First-principles data

Compound & Case & Functional & Remark & Zero-point correction ΔE_ZPE for the intact molecule adjacent to the bond before reaction (vs. isolated molecule and pristine glass) [eV] \\
\hline
amorphous Ta3N5 network & reaction Ta-N + NH3 → Ta-NH2 + H-N of one molecule with one Ta-N bond, at one representative 2.06 Å Ta–N bond, attacked Ta coordinated by 5 N, leaving N by 4 Ta at 100°, 112° and 134° to that bond & r²SCAN+rVV10 & a learned potential made the glass; other bonds change too & 0.15 \\